Calculated properties

compound  symmetry  system  functional  remark  result
SiO₂(101) (α-cristobalite, 4.9 NH₂/nm²)  -  band of the N-H stretch of weakly hydrogen-bonded NH2 bonded to Hf and Si (one mode per cell) at the reacting site after the step N-H* + Hf(NEtMe)4 → N-Hf(NEtMe)3* + HNEtMe, cell area 1.6 nm²  rev-vdW-DF2  such values missed their lab check in r2SCAN+rVV10; one of several forms of this termination; the product may have lower forms  harm. freq. 3160 1/cm
(001)-oriented silicon (2×1 surface, bare apart from the active site)  -  band of the symmetric Si-H stretch of SiH2 bonded to two Si (one mode per cell) at the reacting site before the step SiH2* → Si* + H2(g) (bridging the two atoms of one dimer (Si and Si)), cell area 2.4 nm²  r2SCAN+rVV10  -  harm. freq. 2199 1/cm; anharmonic frequency (Morse estimate) 2120 1/cm; harmonic wavenumber with deuterium substituted for hydrogen 1572 1/cm
gaseous SeOF  -  name: fluorooxoselenium  ωB97X-D3(BJ)  -  harm. freq. (mode 1/3, ascending) 308 1/cm; harm. freq. (mode 2/3, ascending) 668 1/cm; harm. freq. (mode 3/3, ascending) 1022 1/cm
m-HfO₂  -  B_Hf, charge -1, C1 symmetry, local vibrational mode: the highest of 3  RPBE at r2SCAN's lattice  its lab check passed, but had no case like this  harm. freq. 1278 1/cm
beta-Ga2O3  C2/m  N on O's site, charge -1, at a 4-fold site of O, Cs symmetry, local vibrational mode: the only one, mainly a stretch of Ga-N  DFT-r2SCAN  its lab check passed, but had no case like this; may lie within the host's longitudinal optical band  harm. freq. 846 1/cm; harmonic vibrational frequency with the defect's ¹⁴N replaced by ¹⁵N 826 1/cm; ω_harm (¹⁶O → ¹⁸O at a nearby O) 842 1/cm
β-Si₃N₄(0001) (NH₂: 6.0 nm⁻², NH: 6.0 nm⁻²)  -  band of the Si-N stretch of NH bonded to Hf and Si (mixed with the motion of the slab's own bonds; one mode per cell) at the reacting site after the step N-H* + Hf(NMe2)4 → N-Hf(NMe2)3* + HNMe2, cell area 1.5 nm²  r2SCAN+rVV10  such values missed their lab check in r2SCAN+rVV10; the product may have lower forms  harm. freq. 891 1/cm
diamond (C)  -  nearest-neighbor Si_C–Hᵢ pair, charge +1, C1 symmetry, local vibrational mode: the highest of 2, an asymmetric C-H-C stretch  RPBE at r2SCAN's lattice  rough, as the stretch pulls hard on its neighbours  harmonic mode frequency ω (96-site supercell, Brillouin zone sampled at one point) 2988 1/cm
alpha-Al₂O₃  R3̄c  nearest-neighbor Zn_Al–Hᵢ pair, charge 0, C1 symmetry, local vibrational mode: the highest of 3, mainly a stretch of O-H  PBEsol at r2SCAN's lattice  rough, as the stretch pulls hard on its neighbours  harm. freq. 2914 1/cm
gaseous BBrI2  -  name: bromodiiodoborane  ωB97X-D3(BJ)  -  harm. freq. (mode 1/6, ascending) 109 1/cm; harm. freq. (mode 2/6, ascending) 124 1/cm; harm. freq. (mode 3/6, ascending) 230 1/cm; harm. freq. (mode 4/6, ascending) 343 1/cm; harm. freq. (mode 5/6, ascending) 770 1/cm; harm. freq. (mode 6/6, ascending) 825 1/cm
4H-SiC(0001), with one H on each top Si atom  -  band of the Si-H stretch of SiH bonded to three C (5 modes per cell) at the reacting site before the step Si-H* + HfCl4 → Si-HfCl3* + HCl, 1.0 nm² cell  rev-vdW-DF2  -  intensity-weighted band center in the harmonic approximation 2119 1/cm
bare Mo(110)  -  band of the in-plane vibration of H bonded to three Mo (mixed with the up-and-down vibration of H bonded to three Mo; the lower in wavenumber of 2 such; one mode per cell) at the reacting site before the step Cl* + H* → HCl (earlier: HCl dissociates at a bond to H), 1.1 nm² cell  DFT-PBEsol  such values missed their lab check in r2SCAN+rVV10  harm. freq. 841 1/cm
O₄SiZr  I4₁/amd  nearest-neighbor F_O–Hᵢ pair, charge -1, C1 symmetry, local vibrational mode: the 2nd highest of 4, a bend or wag of H across its bond to Si  PBEsol at r2SCAN's lattice  -  harm. freq. 1261 1/cm
gaseous SbF3⁻  -  doublet, anion of: antimony trifluoride  ωB97X-D3(BJ)  -  harm. freq. (mode 1/6, ascending) 68 1/cm; harm. freq. (mode 2/6, ascending) 154 1/cm; harm. freq. (mode 3/6, ascending) 252 1/cm; harm. freq. (mode 4/6, ascending) 410 1/cm; harm. freq. (mode 5/6, ascending) 427 1/cm; harm. freq. (mode 6/6, ascending) 570 1/cm
gaseous BCl2⁻  -  singlet, anion of: boron dichloride  ωB97X-D3(BJ)  -  harm. freq. (mode 1/3, ascending) 259 1/cm; harm. freq. (mode 2/3, ascending) 518 1/cm; harm. freq. (mode 3/3, ascending) 544 1/cm
gaseous ClOF  -  name: fluorooxochlorine  ωB97X-D3(BJ)  -  harm. freq. (mode 1/3, ascending) 346 1/cm; harm. freq. (mode 2/3, ascending) 688 1/cm; harm. freq. (mode 3/3, ascending) 1118 1/cm
periclase (MgO)  -  nearest-neighbor B_Mg–F_O pair, charge +1, Cs symmetry, local vibrational mode: the 3rd highest of 3  HSE06 at r2SCAN's lattice  its lab check passed, but had no case like this  harm. freq. 799 1/cm
diamond-cubic Ge  -  Fᵢ, at the measured lattice, charge +1, C2 symmetry, local vibrational mode: the only one, an asymmetric Ge-F-Ge stretch  RPBE  -  harmonic mode frequency ω (64-site supercell, Brillouin zone sampled at one point) 456 1/cm
zinc-blende SiGe  F-43m  interstitial F next to interstitial H, an ordered alloy, charge 0, C3v symmetry, local vibrational mode: the 4th highest of 5, 2-fold degenerate, in a phonon gap  DFT-r2SCAN  its lab check passed, but had no case like this  harm. freq. 276 1/cm
ordered Hf₀.₅Zr₀.₅O₂  Pc  nearest-neighbor C_O–Hᵢ pair, polar orthorhombic phase, Hf and Zr in alternate (001) planes, charge -3, at a 4-fold site of O, C1 symmetry, local vibrational mode: the highest of 4  DFT-r2SCAN  the structure may be metastable in r2SCAN  harm. freq. 1517 1/cm; harmonic frequency with the defect's H replaced by D 1086 1/cm
hexagonal GaN  -  nearest-neighbor Li_Ga–Si_Ga pair, charge -1, Cs symmetry, local vibrational mode: the 3rd highest of 5 found about its light atoms  RPBE at r2SCAN's lattice  further local modes may be missing; may lie within the host's longitudinal optical band  harm. freq. 752 1/cm
gaseous H2Se  -  name: hydrogen selenide  ωB97X-D3(BJ)  -  harm. freq. (mode 1/3, ascending) 1084 1/cm; harm. freq. (mode 2/3, ascending) 2496 1/cm; harm. freq. (mode 3/3, ascending) 2507 1/cm